formula & space group & case & method & result \\
\hline
Al$_{2}$LaO$_{6}$Y & R32, no. 155 & -1% isotropic strain within the (0001) plane & PBE & calculated energy band gap 4.53 eV \\
BaCaZr2O6 & P4/mmm & - & PBE0@PBE & calculated energy band gap 5.78 eV \\
GdNaSSe & R3m, no. 160 & - & PBEsol & calculated energy band gap 1.48 eV \\
SrAl2TiO6 & R32 & at 12 GPa & PBEsol & cell volume per atom 9.4 A^3/atom \\
wurtzite boron phosphide & - & +0.5% isotropic strain within the (0001) plane & LDA & lowest optical phonon frequency at Γ (imaginary shown as negative) 217.3 cm^-1 \\
C$_{4}$Hf$_{4}$PZr & R3m, no. 160 & - & MACE-MPA-0 (machine-learned potential) & cell volume per atom 13.6 A^3/atom \\
Sn3As2 & Pn-3m & - & HSE03 & calculated energy band gap 0.00 eV \\
O$_{6}$PbSn$_{2}$Sr & I-42m, no. 121 & - & PBE & formation energy -1.77 eV/atom \\
CdS$_{4}$Zn$_{3}$ & Amm2, no. 38 & - & PBE & hole effective mass (harmonic mean over directions) 0.367 m0 \\
BaGa2ZrO6 & P4/mmm & - & PET-OMat-S (machine-learned potential) & lowest optical phonon frequency at Γ (imaginary shown as negative) -283.9 cm^-1 \\
CaO$_{9}$Pb$_{2}$Zr$_{3}$ & Amm2, no. 38 & - & MACE-MPA-0 (machine-learned potential) & lowest optical phonon frequency at Γ (imaginary shown as negative) -56.83 cm^-1 \\
Mg$_{2}$O$_{5}$Zn$_{3}$ & Imm2, no. 44 & -1% [100] uniaxial strain & MACE-MPA-0 (machine-learned potential) & E(ε) − E(0) 0.493 meV per atom; uniaxial stress σ (positive in tension) -1.289 GPa \\